Computed values

- the reaction CH3CH* → CH3C* + H* on Ru(10-15): rev-vdW-DF2 C-H bond length in the transition state (breaking bond) 1.47 Å, imaginary frequency of the transition state (magnitude, rigid slab) 610 cm-1, net QTAIM charge on the adsorbate in the transition state -0.43 e, ΔE_ZPE‡ for the forward reaction -0.11 eV